Sb2Se2Te (R3m), +2.4% uniaxial strain along [1-100]
functional: r2SCAN+D3(BJ)
calculated smallest direct gap: 0.472 eV

Pb3CdSSe3 (Imm2)
functional: rVV10
calculated smallest direct gap: 1.043 eV